Computed values

Mo(C₂H₄)F₄/Mo(110) adsorption system
functional: rev-vdW-DF2
remark: some starts fell apart, so it may be short-lived
shortest bond from adsorbate Mo to surface Mo: 2.57 Å
shortest bond from adsorbate C to surface Mo: 2.31 Å
shortest bond from adsorbate H to surface Mo: 2.04 Å
shortest bond from adsorbate F to surface Mo: 2.12 Å
longest C-H bond length within the adsorbate: 1.15 Å
Mo-C bond length within the adsorbate: 2.30 Å